First-principles data

With r²SCAN, we obtain for Ti$_5$Ta$_4$Nb (space group C2/m, No. 12) a DOS at E$_F$ of 1.42 per eV per atom.
With r²SCAN, we obtain for BaCaPd$_4$ (space group F$\bar{4}$3m, No. 216) a DOS at E$_F$ of 0.31 per eV per atom.
With r2SCAN+rVV10, we obtain for Er$_2$YbSe$_4$ (space group Pnma, No. 62) a DOS at E$_F$ of 0.36 per eV per atom.
Calculations on NpSb (neptunium antimonide) (space group P4/mmm, No. 123) with r2SCAN+rVV10 yield a DOS at E$_F$ of 0.71 per eV per atom.
With r²SCAN, we obtain for SrNb$_5$O$_8$ (space group P4/m, No. 83) a DOS at E$_F$ of 0.13 per eV per atom.
Calculations on VAl (space group P2$_1$/m, No. 11) with r²SCAN yield a DOS at E$_F$ of 0.046 per eV per atom.
Calculations on Ba$_2$Pt$_6$CuSi (space group R$\bar{3}$m, No. 166) with r²SCAN yield a DOS at E$_F$ of 0.35 per eV per atom.
With r²SCAN, we obtain for Ca$_2$Au$_3$GaGe$_4$ (space group P$\bar{4}$m2, No. 115) a DOS at E$_F$ of 0.22 per eV per atom.
With r²SCAN, we obtain for CaLaAuGe (space group F$\bar{4}$3m, No. 216) a DOS at E$_F$ of 0.11 per eV per atom.
With r²SCAN, we obtain for Mn$_6$Co$_5$Ru (space group Immm, No. 71) a DOS at E$_F$ of 0.84 per eV per atom.
Calculations on Ni$_4$IrCu$_3$ (space group P2/c, No. 13) with r²SCAN yield a DOS at E$_F$ of 0.83 per eV per atom.
With r²SCAN, we obtain for Cu$_2$Au$_2$Zn$_3$ (space group R$\bar{3}$m, No. 166) a DOS at E$_F$ of 0.25 per eV per atom.
With r2SCAN+rVV10, we obtain for Sr$_2$Ca$_3$Sb$_3$ (space group P6$_3$/mcm, No. 193) a DOS at E$_F$ of 0.12 per eV per atom.
With r²SCAN, we obtain for Ta$_3$Sn (space group P4/mmm, No. 123) a DOS at E$_F$ of 0.90 per eV per atom.
With r²SCAN, we obtain for Sc$_8$Ru$_2$Ga (space group Imm2, No. 44) a DOS at E$_F$ of 0.73 per eV per atom.
With r²SCAN, we obtain for YNiGe$_3$ (space group Cmmm, No. 65) a DOS at E$_F$ of 0.25 per eV per atom.